DFT results

r²SCAN+rVV10 with PBEsol's Born charges and ε∞ run on perovskite SrTiO3 with 1 Zr for Ti in 4 formula units, stress-free, space group P1, pseudocubic axes a ≤ b ≤ c, single domain at 0 K and fixed strain (remark: this method missed its lab check; seems to include a switch that may be irreversible; the cell is polar, so this may be a frozen ferroelectric's response; its symmetry isn't settled; omits the quantum motion that keeps real SrTiO3 non-polar) finished: effective k value along b over ±1 MV/cm = 163, induced polarization ΔPb at 1 MV/cm (E ∥ b, polarity with the weaker response) = 8.01 μC/cm2, energy-storage density W at E = 1 MV/cm (E ∥ b, stiffer polarity) = 3.42 J/cm³, field-induced polarization at 1 MV/cm along b in the softer sense = 20.62 μC/cm2, energy-storage density W at E = 1 MV/cm (E ∥ b, softer polarity) = 3.85 J/cm³
PBEsol run on BaTiO3 in its perovskite form, (001) film at +3% biaxial strain, space group Amm2, pseudocubic axes a ≤ b, single domain at 0 K and fixed strain (remark: the same calculation in r2SCAN+rVV10 missed its lab check; the cell is polar, so this may be a frozen ferroelectric's response) finished: effective dielectric constant perpendicular to the film plane over a ±1 MV/cm field range = 72.9, P_ind normal to the film (E = 1 MV/cm) = 6.37 μC/cm2, out-of-plane energy storage density at 1 MV/cm = 3.11 J/cm³
LDA run on NaCl-type MgO with 1 Be substituted for Mg per 16 formula units, (001) film clamped to the lattice of TiN, space group Cm, pseudocubic axes a ≤ b, single domain at 0 K and fixed strain (remark: not checked against measurements; r2SCAN+rVV10 misses the rise in permittivity seen in real (Be,Mg)O films) finished: effective dielectric constant perpendicular to the film plane over a ±1 MV/cm field range = 9.51, out-of-plane induced polarization at 1 MV/cm (stiffer sense) = 0.75 μC/cm2, stored energy density at an out-of-plane field of 1 MV/cm in the stiffer direction = 0.37 J/cm³
r²SCAN+rVV10 with PBEsol's Born charges and ε∞ run on Al-substituted rutile TiO2 (16-f.u. supercell, 2 Al_Ti, 1 oxygen vacancy), lowest arrangement found, (101) film at 0% biaxial strain, space group Fmm2, the ideal rutile cell's axes, single domain at 0 K and fixed strain (remark: this method missed its lab check; functionals give different space groups; for one orientation of the dopants; the cell is polar, so this may be a frozen ferroelectric's response; undoped rutile TiO2 comes out much too soft) finished: effective dielectric constant perpendicular to the film plane over a ±1 MV/cm field range = 187, out-of-plane induced polarization at 1 MV/cm (stiffer sense) = 16.01 μC/cm2, stored energy density at an out-of-plane field of 1 MV/cm in the stiffer direction = 5.69 J/cm³
LDA run on Mg-doped rutile TiO2 with 1 Mg replacing Ti and 2 interstitial H per 8 formula units, lowest-energy configuration found, relaxed at zero stress, space group Cm, ideal rutile axes a ≤ b, single domain, clamped, 0 K (remark: the same calculation in r2SCAN+rVV10 missed its lab check; undoped rutile TiO2 comes out much too soft) finished: dielectric constant along c between fields of ±1 MV/cm = 84.1, ΔPc at 1 MV/cm = 7.36 μC/cm2, dielectric energy density at an applied field of 1 MV/cm in the c direction = 3.66 J/cm³
LDA run on Sc-doped rutile TiO2 with 1 Sc replacing Ti and 1 interstitial H per 16 formula units, energetically most favorable arrangement found, no external stress, P1 space group, axes of the rutile parent cell with a ≤ b, single-domain fixed-cell response at 0 K (remark: the same calculation in r2SCAN+rVV10 missed its lab check; the rutile cell can't hold a distortion that may lower it; functionals disagree on how polar it is; the cell is polar, so this may be a frozen ferroelectric's response; undoped rutile TiO2 comes out much too soft) finished: dielectric constant along c between fields of ±1 MV/cm = 211, induced dipole moment per unit volume at 1 MV/cm along +c or −c, whichever is dielectrically stiffer = 16.51 μC/cm2, dielectric energy density at 1 MV/cm along the stiffer of the ±c directions = 7.52 J/cm³, dielectric polarization induced by a c-axis bias of 1 MV/cm of the softer polarity = 20.72 μC/cm2, Wst at 1 MV/cm (field along the softer of ±c) = 9.49 J/cm³
PBEsol run on rutile phase of TiO2, (111) thin film strained to match RuO2 in plane, Cm phase, a ≤ b in the ideal rutile setting, single-domain state at 0 K, clamped (constant strain) (remark: the same calculation in r2SCAN+rVV10 missed its lab check; its symmetry isn't settled; undoped rutile TiO2 comes out much too soft) finished: effective dielectric constant perpendicular to the film plane over a ±1 MV/cm field range = 402, out-of-plane induced polarization at 1 MV/cm (stiffer sense) = 35.35 μC/cm2, stored energy density at an out-of-plane field of 1 MV/cm in the stiffer direction = 17.88 J/cm³
PBEsol run on perovskite-phase SrTiO3 with Ca occupying 4 of the Sr sites in 8 formula units, one quasi-random cell, (001) film clamped to the lattice of SrVO3, space group Pm, pseudocubic axes a ≤ b, single domain at 0 K and fixed strain (remark: the same calculation in r2SCAN+rVV10 missed its lab check; the perovskite cell's tilts and polarity may come from its cation order; for one orientation of the dopants; the cell is polar, so this may be a frozen ferroelectric's response; omits the quantum motion that keeps real SrTiO3 non-polar) finished: effective dielectric constant perpendicular to the film plane over a ±1 MV/cm field range = 52.8, out-of-plane induced polarization at 1 MV/cm (stiffer sense) = 3.94 μC/cm2, stored energy density at an out-of-plane field of 1 MV/cm in the stiffer direction = 1.88 J/cm³
LDA run on SrTiO3 in its perovskite form, (110) film at -3% biaxial strain, space group Imma, pseudocubic axes a ≤ b, single domain at 0 K and fixed strain (remark: the same calculation in r2SCAN+rVV10 missed its lab check; functionals disagree on whether it's polar; omits the quantum motion that keeps real SrTiO3 non-polar) finished: effective dielectric constant perpendicular to the film plane over a ±1 MV/cm field range = 209, P_ind normal to the film (E = 1 MV/cm) = 18.46 μC/cm2, out-of-plane energy storage density at 1 MV/cm = 6.32 J/cm³
r²SCAN+rVV10 with PBEsol's Born charges and ε∞ run on Ruddlesden–Popper (RP) compound Ba2HfO4, coherent (001) film at -2% biaxial strain, one I4/mmm domain, ideal R-P cell axes chosen so that a ≤ b, 0 K, strain held constant (remark: not checked against measurements) finished: effective dielectric constant perpendicular to the film plane over a ±1 MV/cm field range = 20.3, P_ind normal to the film (E = 1 MV/cm) = 1.71 μC/cm2, out-of-plane energy storage density at 1 MV/cm = 0.85 J/cm³
PBEsol run on perovskite SrHfO3 with 1 Ga for Hf and 1 Nb for Hf in 8 formula units, lowest arrangement found, stress-free, space group P-1, pseudocubic axes a ≤ b ≤ c, single domain at 0 K and fixed strain (remark: not checked against measurements) finished: dielectric constant along c between fields of ±1 MV/cm = 37.5, ΔPc at 1 MV/cm = 3.23 μC/cm2, dielectric energy density at an applied field of 1 MV/cm in the c direction = 1.62 J/cm³
PBEsol run on Ruddlesden-Popper Ca2HfO4, (001) film at 0% biaxial strain, space group Pbca, the ideal Ruddlesden-Popper cell's axes a ≤ b, single domain at 0 K and fixed strain (remark: not checked against measurements) finished: effective dielectric constant perpendicular to the film plane over a ±1 MV/cm field range = 14.4, P_ind normal to the film (E = 1 MV/cm) = 1.19 μC/cm2, out-of-plane energy storage density at 1 MV/cm = 0.60 J/cm³
LDA run on Al/Sb co-substituted anatase TiO2 with 4 Al and 4 Sb on the Ti sublattice per 8 f.u., lowest-energy configuration in the search, zero-stress geometry, symmetry P2/c, a ≤ b along the parent anatase axes, single-domain crystal at constant strain, 0 K (remark: the same calculation in r2SCAN+rVV10 missed its lab check) finished: effective k value along b over ±1 MV/cm = 9.22, field-induced polarization along b at 1 MV/cm = 0.73 μC/cm2, energy-storage density W at E = 1 MV/cm (E ∥ b) = 0.36 J/cm³
PBEsol run on perovskite BaTiO3 with 1 Y for Ti and 1 Nb for Ti in 8 formula units, lowest arrangement found, stress-free, space group Cm, pseudocubic axes a ≤ b ≤ c, single domain at 0 K and fixed strain (remark: the same calculation in r2SCAN+rVV10 missed its lab check; seems to include a switch that may be irreversible; the cell is polar, so this may be a frozen ferroelectric's response) finished: effective k value along b over ±1 MV/cm = 103, induced polarization ΔPb at 1 MV/cm (E ∥ b, polarity with the weaker response) = 3.64 μC/cm2, energy-storage density W at E = 1 MV/cm (E ∥ b, stiffer polarity) = 1.73 J/cm³, field-induced polarization at 1 MV/cm along b in the softer sense = 14.47 μC/cm2, energy-storage density W at E = 1 MV/cm (E ∥ b, softer polarity) = 6.52 J/cm³
LDA run on Al/Ta co-substituted rutile TiO2 (2 Al and 2 Ta per 8 f.u., each replacing one Ti), lowest arrangement found, stress-free, space group Imma, the ideal rutile cell's axes a ≤ b, single domain at 0 K and fixed strain (remark: the same calculation in r2SCAN+rVV10 missed its lab check; undoped rutile TiO2 comes out much too soft) finished: dielectric constant along c between fields of ±1 MV/cm = 88.9, ΔPc at 1 MV/cm = 7.78 μC/cm2, dielectric energy density at an applied field of 1 MV/cm in the c direction = 3.79 J/cm³
PBEsol run on CaTiO3 perovskite (2 Y_Ti + 1 O vacancy per 8 f.u.), minimum-energy configuration among those sampled, fully optimized, P1 symmetry, a ≤ b ≤ c in pseudocubic notation, monodomain, clamped-cell response at 0 K (remark: the same calculation in r2SCAN+rVV10 missed its lab check; the cell is polar, so this may be a frozen ferroelectric's response; r2SCAN+rVV10 overestimates undoped CaTiO3's permittivity) finished: relative permittivity εr in the a direction from the D–E chord between ±1 MV/cm = 54.3, induced dipole moment per unit volume along a at 1 MV/cm (stiffer bias polarity) = 4.08 μC/cm2, energy storage density at 1 MV/cm along the a axis, in the stiffer sense = 2.09 J/cm³, induced dipole moment per unit volume along a at 1 MV/cm (softer bias polarity) = 5.37 μC/cm2, energy stored per unit volume at 1 MV/cm along a, in the more easily polarised sense = 3.13 J/cm³
LDA run on perovskite SrTiO3 with 3 Ba for Sr in 4 formula units, lowest arrangement found, (001) film at -3% biaxial strain, space group P4mm, pseudocubic axes a ≤ b, single domain at 0 K and fixed strain (remark: the same calculation in r2SCAN+rVV10 missed its lab check; for one orientation of the dopants; the cell is polar, so this may be a frozen ferroelectric's response; omits the quantum motion that keeps real SrTiO3 non-polar) finished: effective dielectric constant perpendicular to the film plane over a ±1 MV/cm field range = 24.6, out-of-plane induced polarization at 1 MV/cm (stiffer sense) = 2.03 μC/cm2, stored energy density at an out-of-plane field of 1 MV/cm in the stiffer direction = 1.00 J/cm³
PBEsol run on KTaO3 in its perovskite form, (001) film at +1% biaxial strain, space group Amm2, pseudocubic axes a ≤ b, single domain at 0 K and fixed strain (remark: the same calculation in r2SCAN+rVV10 missed its lab check; the cell is polar, so this may be a frozen ferroelectric's response; the soft mode is very sensitive to the pseudopotentials) finished: effective dielectric constant perpendicular to the film plane over a ±1 MV/cm field range = 86.5, P_ind normal to the film (E = 1 MV/cm) = 7.57 μC/cm2, out-of-plane energy storage density at 1 MV/cm = 3.63 J/cm³
PBEsol run on perovskite BaZrO3, (111) film at 0% biaxial strain, space group P-1, pseudocubic axes a ≤ b ≤ c, single domain at 0 K and fixed strain (remark: not checked against measurements; its symmetry isn't settled) finished: effective dielectric constant perpendicular to the film plane over a ±1 MV/cm field range = 54.7, P_ind normal to the film (E = 1 MV/cm) = 4.76 μC/cm2, out-of-plane energy storage density at 1 MV/cm = 2.40 J/cm³
LDA run on SrTiO3 in its perovskite form, (110) film clamped to the lattice of SrNbO3, space group Cc, pseudocubic axes a ≤ b, single domain at 0 K and fixed strain (remark: the same calculation in r2SCAN+rVV10 missed its lab check; seems to include a switch that may be irreversible; the cell is polar, so this may be a frozen ferroelectric's response; its symmetry isn't settled; omits the quantum motion that keeps real SrTiO3 non-polar) finished: effective dielectric constant perpendicular to the film plane over a ±1 MV/cm field range = 220, P_ind normal to the film (E = 1 MV/cm) = 19.43 μC/cm2, out-of-plane energy storage density at 1 MV/cm = 3.76 J/cm³
LDA run on rutile phase of TiO2, (100) film at +2% biaxial strain, space group Pnn2, the ideal rutile cell's axes, single domain at 0 K and fixed strain (remark: the same calculation in r2SCAN+rVV10 missed its lab check; functionals disagree on how polar it is; the cell is polar, so this may be a frozen ferroelectric's response; undoped rutile TiO2 comes out much too soft) finished: effective dielectric constant perpendicular to the film plane over a ±1 MV/cm field range = 216, P_ind normal to the film (E = 1 MV/cm) = 19.02 μC/cm2, out-of-plane energy storage density at 1 MV/cm = 8.77 J/cm³
PBEsol run on Ce-doped rutile TiO2 (1 Ce replacing Ti in 8 formula units), stress-free, space group Cm, the ideal rutile cell's axes a ≤ b, single domain at 0 K and fixed strain (remark: the same calculation in r2SCAN+rVV10 missed its lab check; functionals disagree on how polar it is; the cell is polar, so this may be a frozen ferroelectric's response; undoped rutile TiO2 comes out much too soft) finished: dielectric constant along c between fields of ±1 MV/cm = 145, induced dipole moment per unit volume at 1 MV/cm along +c or −c, whichever is dielectrically stiffer = 11.08 μC/cm2, dielectric energy density at 1 MV/cm along the stiffer of the ±c directions = 5.20 J/cm³, dielectric polarization induced by a c-axis bias of 1 MV/cm of the softer polarity = 14.33 μC/cm2, Wst at 1 MV/cm (field along the softer of ±c) = 7.24 J/cm³
LDA run on 8-formula-unit CaTiO3 perovskite supercell with 4 La substituted for Ca and 4 Al for Ti, single stress-free SQS, space group P1, pseudocubic axes a ≤ b ≤ c, single-domain response at 0 K and constant strain (remark: the same calculation in r2SCAN+rVV10 missed its lab check; the perovskite cell's tilts and polarity may come from its cation order; r2SCAN+rVV10 overestimates undoped CaTiO3's permittivity) finished: dielectric constant along c between fields of ±1 MV/cm = 43.9, induced dipole moment per unit volume at 1 MV/cm along +c or −c, whichever is dielectrically stiffer = 3.69 μC/cm2, dielectric energy density at 1 MV/cm along the stiffer of the ±c directions = 1.83 J/cm³, dielectric polarization induced by a c-axis bias of 1 MV/cm of the softer polarity = 3.90 μC/cm2, Wst at 1 MV/cm (field along the softer of ±c) = 1.97 J/cm³
LDA run on Sr-substituted rutile TiO2 (16-f.u. supercell, 1 Sr_Ti, 1 oxygen vacancy), lowest-energy configuration found, relaxed at zero stress, space group Cm, ideal rutile axes a ≤ b, single domain, clamped, 0 K (remark: the same calculation in r2SCAN+rVV10 missed its lab check; the rutile cell is partly reconstructed; the rutile cell can't hold a distortion that may lower it; the cell is polar, so this may be a frozen ferroelectric's response; undoped rutile TiO2 comes out much too soft) finished: dielectric constant along c between fields of ±1 MV/cm = 189, induced dipole moment per unit volume at 1 MV/cm along +c or −c, whichever is dielectrically stiffer = 12.85 μC/cm2, dielectric energy density at 1 MV/cm along the stiffer of the ±c directions = 5.80 J/cm³, dielectric polarization induced by a c-axis bias of 1 MV/cm of the softer polarity = 20.47 μC/cm2, Wst at 1 MV/cm (field along the softer of ±c) = 8.99 J/cm³